Crystal & Space group & Functional & Theoretical band gap of the insulating spin channel [eV] \\
\hline
Na3MnNp3S8 & R-3m & r2SCAN & 3.01 \\
trigonal PtCoAsO$_6$ & P$\bar{3}$1c, trigonal & r²SCAN+U & 2.90 \\
rhombohedral silver hafnium fluoride (Ag$_6$HfF$_{12}$) & R$\bar{3}$, rhombohedral & r2SCAN & 2.28 \\
monoclinic copper chloride (Cu$_2$Cl$_3$) & Cc, monoclinic & r2SCAN & 3.35 \\
monoclinic sodium silver zinc fluoride (NaAg$_2$ZnF$_6$) & P2$_1$/c, monoclinic & r2SCAN & 3.11 \\
K$_2$Pa$_2$Te$_6$U & C2/m & r²SCAN+rVV10 & 1.92 \\
trigonal barium scandium hafnium oxide (Ba$_3$ScHf$_2$O$_9$) & P$\bar{3}$m1, trigonal & r2SCAN & 4.62 \\
cubic rubidium potassium magnesium fluoride (Rb$_4$KMg$_3$F$_{12}$) & Im$\bar{3}$m, cubic & r2SCAN & 8.09 \\
rhombohedral chromium plutonium sulfide (Cr$_4$PuS$_8$) & R$\bar{3}$m, rhombohedral & r2SCAN & 1.25 \\
La6SbO12 & R-3 & r2SCAN & 4.33 \\
orthorhombic barium platinum aluminum oxide (Ba$_5$Pt$_2$AlO$_{11}$) & Pnma, orthorhombic & r2SCAN & 2.64 \\
trigonal cesium silver manganese bromide (Cs$_3$AgMn$_2$Br$_9$) & P$\bar{3}$m1, trigonal & r²SCAN+U+rVV10 & 3.77 \\